Simulation summary

Task: estimate the HSE06 on r2SCAN geometries result for zinc-blende SiC (3C, F-43m) with 3.12% In substitution on the C sublattice (1.5×10²¹ dopants/cm³) (neutral dopants arranged periodically, fixed undoped r2SCAN cell, without spin-orbit interaction) (remark: not checked against measurements).
Answer: calculated mean energy of the second-lowest minority-spin impurity band in the gap (above the valence band edge) 2.24 eV, calculated bottom of the second-lowest minority-spin impurity band in the gap (above the valence band edge) 2.05 eV, calculated top of the second-lowest minority-spin impurity band in the gap (above the valence band edge) 2.42 eV, filling of the second-lowest minority-spin impurity band in the gap 50 %, share on In of the second-lowest minority-spin impurity band in the gap 31 % and share on In's neighbors of the second-lowest minority-spin impurity band in the gap 26 %

Task: estimate the TASK on r2SCAN geometries result for In-doped 4H-SiC (P6₃mc, 1.0×10²¹ cm⁻³, 2.08% of C sites substituted) (charge-neutral periodic doping, hexagonal site bonded to 4 silicon atoms, cell fixed to the undoped r2SCAN lattice, dopant site symmetry 3m, no spin-orbit interaction) (remark: not checked against measurements; another form is close in energy, and other methods may prefer it).
Answer: calculated mean energy of the second-lowest minority-spin impurity band in the gap (above the valence band edge) 1.88 eV, calculated bottom of the second-lowest minority-spin impurity band in the gap (above the valence band edge) 1.77 eV, calculated top of the second-lowest minority-spin impurity band in the gap (above the valence band edge) 1.96 eV, filling of the second-lowest minority-spin impurity band in the gap 50 %, share on In of the second-lowest minority-spin impurity band in the gap 32 % and share on In's neighbors of the second-lowest minority-spin impurity band in the gap 25 %

Q: What does HSE06 on r2SCAN geometries give for 3C-SiC (F-43m) with Al on 3.7% of the C sites (1.8×10²¹ cm⁻³) (periodic array of neutral dopants, at the undoped r2SCAN lattice, no spin-orbit coupling) (remark: not checked against measurements; the valence band edge is ill-defined)?
A: The calculated mean energy of the second-lowest minority-spin impurity band in the gap (above the valence band edge) is 1.91 eV, the calculated bottom of the second-lowest minority-spin impurity band in the gap (above the valence band edge) is 1.47 eV, the calculated top of the second-lowest minority-spin impurity band in the gap (above the valence band edge) is 2.19 eV, the filling of the second-lowest minority-spin impurity band in the gap is 56 %, the share on Al of the second-lowest minority-spin impurity band in the gap is 20 % and the share on Al's neighbors of the second-lowest minority-spin impurity band in the gap is 32 %.

Q: What does LAK on r2SCAN geometries give for Ga-doped 4H-SiC (P6₃mc, 1.0×10²¹ cm⁻³, 2.08% of C sites substituted) (charge-neutral periodic doping, hexagonal site bonded to 4 silicon atoms, cell fixed to the undoped r2SCAN lattice, dopant site symmetry 3m, no spin-orbit interaction) (remark: not checked against measurements; another form is close in energy, and other methods may prefer it; the valence band edge is ill-defined)?
A: The calculated mean energy of the second-lowest minority-spin impurity band in the gap (above the valence band edge) is 1.18 eV, the calculated bottom of the second-lowest minority-spin impurity band in the gap (above the valence band edge) is 1.10 eV, the calculated top of the second-lowest minority-spin impurity band in the gap (above the valence band edge) is 1.26 eV, the filling of the second-lowest minority-spin impurity band in the gap is 50 %, the share on Ga of the second-lowest minority-spin impurity band in the gap is 31 % and the share on Ga's neighbors of the second-lowest minority-spin impurity band in the gap is 27 %.

Task: estimate the LAK on r2SCAN geometries result for Bi-doped 4H-SiC (P6₃mc, 1.3×10²¹ cm⁻³, 2.78% of C sites substituted) (charge-neutral periodic doping, hexagonal site bonded to 4 silicon atoms, cell fixed to the undoped r2SCAN lattice, dopant site symmetry 3m, no spin-orbit interaction) (remark: not checked against measurements; another form is close in energy, and other methods may prefer it; its carriers are neither clearly free nor bound; the valence band edge is ill-defined).
Answer: calculated mean energy of the second-lowest minority-spin impurity band in the gap (above the valence band edge) 0.74 eV, calculated bottom of the second-lowest minority-spin impurity band in the gap (above the valence band edge) 0.37 eV, calculated top of the second-lowest minority-spin impurity band in the gap (above the valence band edge) 1.03 eV, filling of the second-lowest minority-spin impurity band in the gap 100 %, share on Bi of the second-lowest minority-spin impurity band in the gap 32 % and share on Bi's neighbors of the second-lowest minority-spin impurity band in the gap 15 %

Q: What does TASK on r2SCAN geometries give for zinc-blende SiC (3C, F-43m) with 3.7% Ga substitution on the C sublattice (1.8×10²¹ dopants/cm³) (neutral dopants arranged periodically, fixed undoped r2SCAN cell, without spin-orbit interaction) (remark: not checked against measurements; the valence band edge is ill-defined)?
A: The calculated mean energy of the second-lowest minority-spin impurity band in the gap (above the valence band edge) is 1.41 eV, the calculated bottom of the second-lowest minority-spin impurity band in the gap (above the valence band edge) is 1.02 eV, the calculated top of the second-lowest minority-spin impurity band in the gap (above the valence band edge) is 1.81 eV, the filling of the second-lowest minority-spin impurity band in the gap is 56 %, the share on Ga of the second-lowest minority-spin impurity band in the gap is 31 % and the share on Ga's neighbors of the second-lowest minority-spin impurity band in the gap is 25 %.

Task: estimate the HSE06 on r2SCAN geometries result for In-doped 4H-SiC (P6₃mc, 1.3×10²¹ cm⁻³, 2.78% of C sites substituted) (charge-neutral periodic doping, hexagonal site bonded to 4 silicon atoms, cell fixed to the undoped r2SCAN lattice, dopant site symmetry 3m, no spin-orbit interaction) (remark: not checked against measurements; another form is close in energy, and other methods may prefer it).
Answer: calculated mean energy of the second-lowest minority-spin impurity band in the gap (above the valence band edge) 1.81 eV, calculated bottom of the second-lowest minority-spin impurity band in the gap (above the valence band edge) 1.48 eV, calculated top of the second-lowest minority-spin impurity band in the gap (above the valence band edge) 2.77 eV, filling of the second-lowest minority-spin impurity band in the gap 75 %, share on In of the second-lowest minority-spin impurity band in the gap 33 % and share on In's neighbors of the second-lowest minority-spin impurity band in the gap 29 %